* gas-phase dissociative ionization e⁻ + NEtMe → C2H5⁺ + NMe + 2 e⁻, parent molecule: ethylmethylaminyl radical: ωB97M-V//ωB97X-D3(BJ) (remark: not checked against measurements) thermodynamic threshold (T = 0 K) 11.09 eV
* dissociative (e,2e) ionization of gas-phase CH3CF2CH3 to CH3⁺ and neutral CH3CF2, parent molecule: 2,2-difluoropropane: B2GP-PLYP-D3(BJ)//ωB97X-D3(BJ) (remark: this method's mean absolute error is over its lab check's limit) thermodynamic threshold (T = 0 K) 13.73 eV
* gas-phase dissociative ionization e⁻ + Hf(MeCp)2Me → Hf(MeCp)2⁺ + CH3 + 2 e⁻: r2SCAN-D4//ωB97X-D3(BJ) (remark: not checked against measurements) thermodynamic threshold (T = 0 K) 8.27 eV
* electron-impact cracking of CHF=CF gas to F⁺ + C2HF + 2e⁻, parent molecule: 1,2-difluorovinyl radical: ωB97M-V//ωB97X-D3(BJ) (remark: not checked against measurements) thermodynamic threshold (T = 0 K) 19.80 eV
* the gas-phase dissociative ionization e⁻ + Nb(OH)2 → Nb(OH) + OH⁺ + 2 e⁻: PBE0-D3(BJ)//ωB97X-D3(BJ) (remark: not checked against measurements) thermodynamic threshold (T = 0 K) 18.32 eV
* gas-phase negative ion formation via e⁻ + SiHClBr2 → SiHClBr + Br⁻: ωB97M-V//ωB97X-D3(BJ) (remark: not checked against measurements) thermodynamic threshold (T = 0 K) 0.68 eV
* reaction CFBr2(g) + e⁻ → CFBr⁺(g) + Br(g) + 2e⁻: B2GP-PLYP-D3(BJ)//ωB97X-D3(BJ) (remark: not checked against measurements) thermodynamic threshold (T = 0 K) 11.67 eV
* dissociative electron attachment to gas-phase IBr producing I⁻ and Br: ωB97M-V//ωB97X-D3(BJ) (remark: not checked against measurements) thermodynamic threshold (T = 0 K) -1.32 eV
* dissociative electron capture by gaseous ReOF5 to give ReOF4⁻ and atomic fluorine: ωB97M-V//ωB97X-D3(BJ) (remark: not checked against measurements; far from the other functionals) thermodynamic threshold (T = 0 K) -0.37 eV
* the gas-phase dissociative ionization e⁻ + ScCl2(OiPr) → ScCl(OiPr) + Cl⁺ + 2 e⁻: r2SCAN-D4//ωB97X-D3(BJ) (remark: not checked against measurements) thermodynamic threshold (T = 0 K) 18.33 eV
* dissociative electron capture by PtI to give Pt + I⁻ in the gas phase: B2GP-PLYP-D3(BJ)//ωB97X-D3(BJ) (remark: not checked against measurements; includes a large, rough spin-orbit shift; a ground state's spin is unsure) thermodynamic threshold (T = 0 K) -0.37 eV
* reaction BHF(g) + e⁻ → BH⁺(g) + F(g) + 2e⁻: PBE0-D3(BJ)//ωB97X-D3(BJ) (remark: not checked against measurements) thermodynamic threshold (T = 0 K) 16.09 eV
* gas-phase DI process e⁻ + WF5(NH2) → 2e⁻ + WF5⁺ + NH2: B2GP-PLYP-D3(BJ)//ωB97X-D3(BJ) (remark: not checked against measurements) thermodynamic threshold (T = 0 K) 12.43 eV
* the gas-phase dissociative electron attachment e⁻ + ZnCl(dmae) → ZnCl⁻ + dmae, dmae: 2-dimethylaminoethoxo: B2GP-PLYP-D3(BJ)//ωB97X-D3(BJ) (remark: not checked against measurements) thermodynamic threshold (T = 0 K) 2.28 eV
* the gas-phase ion-pair formation e⁻ + P(SiH3) → P⁻ + SiH3⁺ + e⁻: B2GP-PLYP-D3(BJ)//ωB97X-D3(BJ) (remark: not checked against measurements) thermodynamic threshold (T = 0 K) 9.95 eV
* reaction SbFCl(g) + e⁻ → SbF⁺(g) + Cl(g) + 2e⁻: ωB97M-V//ωB97X-D3(BJ) (remark: not checked against measurements) thermodynamic threshold (T = 0 K) 11.91 eV
* gas-phase ion-pair formation e⁻ + ScH(vinyl)2 → ScH(vinyl)⁺ + C2H3⁻ + e⁻: B2GP-PLYP-D3(BJ)//ωB97X-D3(BJ) (remark: not checked against measurements) thermodynamic threshold (T = 0 K) 9.10 eV
* O⁺ fragment ion production via e⁻ + COF2 → CF2 + O⁺ + 2e⁻ in the gas phase: B2GP-PLYP-D3(BJ)//ωB97X-D3(BJ) (remark: not checked against measurements) thermodynamic threshold (T = 0 K) 20.42 eV
* gas-phase dissociative ionization e⁻ + c-C4F8 → c-C4F7 + F⁺ + 2 e⁻, parent molecule: octafluorocyclobutane: r2SCAN-D4//ωB97X-D3(BJ) thermodynamic threshold (T = 0 K) 22.22 eV
* gas-phase dissociative ionization e⁻ + thiophene → C4H3S (SMILES [c]1ccsc1) + H⁺ + 2 e⁻: CCSD(T)//ωB97X-D3(BJ) (remark: not checked against measurements) thermodynamic threshold (T = 0 K) 18.53 eV
* the gas-phase ion-pair formation e⁻ + SiF4(NHMe2) → SiF4⁻ + HNMe2⁺ + e⁻: PBE0-D3(BJ)//ωB97X-D3(BJ) (remark: not checked against measurements) thermodynamic threshold (T = 0 K) 8.80 eV
* dissociative (e,2e) ionization of gas-phase Ge(SiH3) to SiH3⁺ and neutral Ge: PBE0-D3(BJ)//ωB97X-D3(BJ) (remark: not checked against measurements; an atom's spin-orbit lowering may be too small) thermodynamic threshold (T = 0 K) 10.58 eV
* gas-phase dissociative electron attachment e⁻ + AsH(OMe) → AsH + OCH3⁻: r2SCAN-D4//ωB97X-D3(BJ) (remark: not checked against measurements) thermodynamic threshold (T = 0 K) 1.26 eV
* gas-phase dissociative ionization e⁻ + SiF3(OMe) → SiF2(OMe) + F⁺ + 2 e⁻: CCSD(T)//ωB97X-D3(BJ) (remark: not checked against measurements) thermodynamic threshold (T = 0 K) 24.43 eV
* gas-phase negative ion formation via e⁻ + PtOBr2 → PtOBr + Br⁻: r2SCAN-D4//ωB97X-D3(BJ) (remark: not checked against measurements; a ground state's spin is unsure) thermodynamic threshold (T = 0 K) -1.33 eV
* the gas-phase dissociative ionization e⁻ + MgCl(OH) → MgCl⁺ + OH + 2 e⁻: ωB97M-V//ωB97X-D3(BJ) (remark: not checked against measurements) thermodynamic threshold (T = 0 K) 12.28 eV
* gas-phase dissociative electron attachment e⁻ + ZnCl(dmae) → Zn(dmae)⁻ (rearranged) + Cl, dmae: 2-dimethylaminoethoxo: PBE0-D3(BJ)//ωB97X-D3(BJ) (remark: not checked against measurements) thermodynamic threshold (T = 0 K) 3.47 eV
* gas-phase ion-pair formation e⁻ + MoCpMe(CO) → MoCpMe⁻ + CO⁺ + e⁻: r2SCAN-D4//ωB97X-D3(BJ) (remark: not checked against measurements; a ground state's spin is unsure) thermodynamic threshold (T = 0 K) 15.35 eV
* gas-phase dissociative ionization e⁻ + InH2(NEt2) → InH(NEt2)⁺ + H + 2 e⁻: r2SCAN-D4//ωB97X-D3(BJ) (remark: not checked against measurements) thermodynamic threshold (T = 0 K) 8.93 eV
* the gas-phase dissociative ionization e⁻ + HfCl2(NMe2)2 → HfCl2(NMe2) + NMe2⁺ + 2 e⁻: B2GP-PLYP-D3(BJ)//ωB97X-D3(BJ) (remark: not checked against measurements; a ground state's spin is unsure; the ion is taken intact, though it has a lower isomer) thermodynamic threshold (T = 0 K) 13.06 eV
* reaction TaCl(NH2)(g) + e⁻ → Ta(NH2)⁺(g) + Cl⁻(g) + e⁻: CCSD(T)//ωB97X-D3(BJ) (remark: not checked against measurements; a ground state's spin is unsure) thermodynamic threshold (T = 0 K) 8.42 eV
* gas-phase ion-pair formation e⁻ + Ru(EtCp)2 → Ru(EtCp)⁺ + EtCp⁻ + e⁻: B2GP-PLYP-D3(BJ)//ωB97X-D3(BJ) (remark: not checked against measurements) thermodynamic threshold (T = 0 K) 9.97 eV